Computed values

r2SCAN gives the H(i)-P(In) complex in ZB InP (charge +1, atom: P with 1 H at 1.43 Å, 3 In at 2.56 Å and 1 P at 3.25 Å, 1.4 Å from the defect) a ground-state Bader charge of P of -0.09 e and a Bader charge difference Δq of P (defective minus pristine crystal) of 0.73 e.

HSE06 predicts that interstitial H in the SiO2/Si(111) interface region (Δz = 9.0 Å into Si from interface 2, 2 Si bonded in the +1 state, 1 Si in the -1 state) (remark: one site in one model; a metastable level; this method missed its lab check; includes rebonding) has a vertical (Franck–Condon) transition level from charge state -1 to 0, above E_V of Si of 0.33 eV, a Franck-Condon shift in the final state of the -1 → 0 charge transition of 0.36 eV and an offset ΔQ of the potential energy minima in the configuration coordinate diagram, 0/-1 of 5.4 amu^½ Å.

r²SCAN+rVV10 predicts that the etch step (*Si)(*SiH)2SiBr + Br(g) → (*SiH)2SiBr2 + *Si• (Br• breaking the Si-Si back bond) on Si(110) covered by 1 ML H (one per top Si atom) (1.25 nm² supercell) (remark: not checked against measurements; without the halogen atom's spin-orbit coupling) has an adsorption energy E_ads prior to reaction, with negative values for exothermic adsorption of -0.51 eV and a reaction energy from the separated reactants to the product of -1.11 eV.

HSE06 predicts that Se on O's site in α-Al2O3 (R-3c) (charge +1, spin 1/2, about C2 symmetry, nucleus: Al with 6 O at 1.85 to 2.04 Å, 4.74 Å from the atom with the most spin, mean of 2 alike) (remark: this charge is never the stable one; the isotropic part lacks core polarization) has an isotropic hyperfine parameter a for ²⁷Al of 4.78 MHz and a ²⁷Al anisotropic hyperfine constant b (A∥ = a + 2b) of 1.18 MHz.